r²SCAN gives half-Heusler PdMgSb (F-43m) a density of 6.72 g/cm³, an energy above competing phases of -52 meV/atom, a cohesive energy of 3.45 eV/atom and a states at Fermi level of 0.40 per eV per atom.
r2SCAN+U predicts that strontium calcium copper oxide (SrCaCuO3) (Imm2) has a density of 4.91 g/cm³ and an energy above competing phases of 21 meV/atom.
When HgWO4 (monoclinic, C2/c) is measured, the density is 9.212 g/cm³. r²SCAN predicts that HgWO4 (P2/c) has a density of 9.47 g/cm³, an energy above competing phases of 24 meV/atom and a cohesive energy of 4.98 eV/atom.
r2SCAN+U+rVV10 predicts that Sc2TiO5 (Cmc21) has a density of 3.64 g/cm³ and an energy above competing phases of 7 meV/atom.
optB86b-vdW gives silicon monoselenide (SiSe) (Cmc2_1) a density of 3.66 g/cm³ and an energy above competing phases of 37 meV/atom.
r²SCAN gives Sc2MgZn3 (P-3m1) a density of 4.81 g/cm³, an energy above competing phases of 6 meV/atom, a cohesive energy of 2.71 eV/atom and a states at Fermi level of 0.54 per eV per atom.
r2SCAN+rVV10 predicts that Ba2La2Se5 (Cmce) has a density of 5.79 g/cm³, an energy above competing phases of 6 meV/atom and a cohesive energy of 5.32 eV/atom.
r2SCAN+rVV10 gives strontium silicide (Sr5Si7) (P2_1/m) a density of 3.49 g/cm³, an energy above competing phases of 12 meV/atom, a cohesive energy of 4.11 eV/atom and a states at Fermi level of 0.37 per eV per atom.
LDA gives K3In4Bi4 intermetallic (I4/mmm) a density of 6.16 g/cm³, an energy above competing phases of 26 meV/atom and a states at Fermi level of 0.28 per eV per atom.
r2SCAN+rVV10 predicts that In2CdGeAs4 (I-4) has a density of 5.59 g/cm³, an energy above competing phases of 20 meV/atom, a cohesive energy of 3.09 eV/atom and a states at Fermi level of 0.00 per eV per atom.
r²SCAN gives C6Te2F12 (P21/c) a density of 3.08 g/cm³, an energy above competing phases of 318 meV/atom and a cohesive energy of 4.34 eV/atom.
r²SCAN gives LaThPb6 intermetallic (P4/mmm) a density of 11.23 g/cm³, an energy above competing phases of 0 meV/atom, a cohesive energy of 3.78 eV/atom and a states at Fermi level of 0.60 per eV per atom.
r2SCAN+rVV10 predicts that Zn2GeSe4 (I-4) has a density of 5.26 g/cm³, an energy above competing phases of 7 meV/atom and a cohesive energy of 3.20 eV/atom.
r2SCAN+rVV10 gives KBa3Bi4O12 (Pmm2) a density of 7.71 g/cm³, an energy above competing phases of 0 meV/atom, a cohesive energy of 4.50 eV/atom and a states at Fermi level of 0.11 per eV per atom.
r2SCAN+U predicts that AlMoO3 (P21/m) has a density of 4.76 g/cm³ and an energy above competing phases of 89 meV/atom.
r²SCAN gives SrMg2(AsO4)2 (R-3) a density of 4.36 g/cm³, an energy above competing phases of 20 meV/atom and a cohesive energy of 4.90 eV/atom.
r2SCAN+D4 predicts that platinum telluride (PtTe) (R-3m) has a density of 11.63 g/cm³, an energy above competing phases of -6 meV/atom and a states at Fermi level of 0.44 per eV per atom.
r2SCAN+U predicts that Ba3Y2Cu2PtO10 (C2/m) has a density of 6.87 g/cm³ and an energy above competing phases of -11 meV/atom.
r2SCAN+rVV10 predicts that calcium selenide (Ca4Se3) (R-3m) has a density of 3.29 g/cm³, an energy above competing phases of 49 meV/atom, a cohesive energy of 4.38 eV/atom and a states at Fermi level of 0.14 per eV per atom.
optB86b-vdW predicts that Ta8Ir (I4/mmm) has a density of 17.44 g/cm³, an energy above competing phases of 13 meV/atom and a states at Fermi level of 0.85 per eV per atom.
r²SCAN predicts that zirconium titanium nitride (Zr3TiN4) (Pm-3m) has a density of 6.80 g/cm³, an energy above competing phases of 63 meV/atom, a cohesive energy of 7.00 eV/atom and a states at Fermi level of 0.37 per eV per atom.
r2SCAN+rVV10 predicts that lithium copper vanadium oxide (Li3CuV4O12) (C2) has a density of 3.38 g/cm³, an energy above competing phases of 19 meV/atom and a cohesive energy of 5.54 eV/atom.
Measurements on YB6 (Pm-3m) find a density of 3.7 g/cm³. r²SCAN predicts that yttrium hexaboride (YB6) (Pm-3m) has a density of 3.73 g/cm³, an energy above competing phases of 14 meV/atom, a cohesive energy of 6.34 eV/atom and a states at Fermi level of 0.11 per eV per atom.
In experiments on ZnS (phase not stated), the cohesive energy is 3.18 eV per atom (bulk 3D crystal). In experiments on ZnS (α, P63mc), the density is 4.087 g/cm³. r2SCAN+rVV10 predicts that zinc monosulfide (ZnS) (R3m) has a density of 4.18 g/cm³, an energy above competing phases of -570 meV/atom and a cohesive energy of 3.35 eV/atom.
r²SCAN gives barium copper antimonide (BaCu2Sb2) (P4/nmm) a density of 7.14 g/cm³, an energy above competing phases of -9 meV/atom, a cohesive energy of 3.53 eV/atom and a states at Fermi level of 0.32 per eV per atom.
r2SCAN+rVV10 predicts that holmium selenide (HoSe2) (P4/nmm) has a density of 8.05 g/cm³, an energy above competing phases of 29 meV/atom and a states at Fermi level of 0.13 per eV per atom.
r2SCAN+rVV10 predicts that KAsTe2 (C2) has a density of 4.34 g/cm³, an energy above competing phases of 76 meV/atom and a cohesive energy of 2.71 eV/atom.
r²SCAN gives lanthanum zinc oxide (La4Zn2O) (Fd-3m) a density of 6.60 g/cm³, an energy above competing phases of 33 meV/atom, a cohesive energy of 4.12 eV/atom and a states at Fermi level of 0.46 per eV per atom.
r²SCAN gives zirconium aluminum germanide (Zr2AlGe) (P2_1/m) a density of 6.08 g/cm³, an energy above competing phases of 23 meV/atom, a cohesive energy of 5.47 eV/atom and a states at Fermi level of 0.44 per eV per atom.
r²SCAN gives RuFeLaSrO6 (Pc) a density of 6.54 g/cm³, an energy above competing phases of 0 meV/atom and a cohesive energy of 5.79 eV/atom.
r²SCAN gives scandium gallium oxide (ScGaO3) (P6_3cm) a density of 4.97 g/cm³, an energy above competing phases of -1 meV/atom and a cohesive energy of 6.05 eV/atom.
LDA predicts that Rh3P2 (P-4m2) has a density of 9.19 g/cm³, an energy above competing phases of 61 meV/atom and a states at Fermi level of 0.47 per eV per atom.